{"compound": "Zn4TeSe3", "space_group": "No. 121", "method": "DFT-HSE06", "computed least direct gap [eV]": 2.30}